Calculated properties

DD-r²SCANH with spin-orbit coupling run on Li7NbO6 [P1] finished: lowest direct band-to-band transition energy minus band gap in DD-r2SCANH = 0.19 eV
DFT (r2SCAN) run on Fe7Ga3 [C2/m], (510) surface finished: adsorption energy E_ads of H at the r2SCAN level = -0.89 eV, DFT-r2SCAN CH3 adsorption energy = 0.10 eV, r²SCAN adsorption energy difference ΔE_H − ΔE_CH3 = -1.00 eV
DFT (r2SCAN) run on Nb2Pt3 [Immm] finished: ρ_calc = 15.95 g cm⁻³, energy relative to competing phases = 21 meV atom⁻¹, atomization energy per atom = 6.71 eV atom⁻¹, N(E_F) = 0.56 per eV per atom
r²SCANh run on Dy2AlS [Cmcm] finished: ρ_calc = 7.02 g cm⁻³, energy relative to competing phases = 7 meV atom⁻¹
r²SCAN+rVV10 run on Hg7Cd24RuTe32 [P-43m] finished: net spin moment = 0.00 Bohr magnetons per atom
DFT (r2SCAN) run on AgCu2SbTe4 [I-42m] finished: net spin moment = 0.00 Bohr magnetons per atom
DFT (r2SCAN) run on Fe5Co [Cmmm], C interstitial defect finished: binding energy of an extra carbon atom to the host lattice = -0.84 eV, volume occupied by a single inserted C atom = 7.2 Å^3, Δμ_tot of the cell upon incorporation of a single C atom = -1.64 μ_B
DFT (r2SCAN) run on ZrVW [Imma], (121) surface finished: r2SCAN molecular adsorption energy of H2O = -1.02 eV
vdW-DF-cx run on TaMoTe4 [Pmn2_1] finished: E_f = -0.31 eV atom⁻¹
HSE06 with spin-orbit coupling run on Ba3PbSn12O16 [P-6] finished: Rashba contribution to the spin texture at the conduction band edge (HSE06) = 0.00 %, valley splitting Δ_v of the valence band edge at the HSE06 level = 0.000 meV, HSE06+SOC band gap indirectness (E_dir − E_g) = 0.00 eV
HISS run on Au7PS6 [P2_13] finished: calculated HISS band gap = 2.84 eV, calculated difference between the lowest direct and fundamental band gaps (E_dir − E_g) in HISS = 0.00 eV
DFT (r2SCAN) run on Pa2AuZn3 [Fmmm], neutral Zn monovacancy, Zn-rich conditions finished: formation enthalpy = 1.25 eV